Computed values

Mo$_3$Si$_4$ (space group I4/mmm, tetragonal) / DFT-r2SCAN (remark: −0.46 eV on another face) / meta-GGA (r2SCAN) adsorption energy for *O -0.99 eV
YPd4AgHg (space group Cmmm), (010) surface, slab: large / DFT-r2SCAN / meta-GGA (r2SCAN) adsorption energy for *O 2.36 eV
Ni43Au14Al2 (space group P-3), (0001) surface / DFT-r2SCAN / meta-GGA (r2SCAN) adsorption energy for *O 0.72 eV / r2SCAN E$_{ad}$(OOH) 3.14 eV / r2SCAN adsorption energy of O relative to that of OOH -2.41 eV
hexagonal Mn$_3$Sn(10$\bar{1}$0) slab (space group P6$_3$/mmc, hexagonal) / DFT-r2SCAN / meta-GGA (r2SCAN) adsorption energy for *O -1.58 eV / meta-GGA (r2SCAN) adsorption energy for *C 1.73 eV / difference in adsorption energies (C minus O) at the r²SCAN level 3.31 eV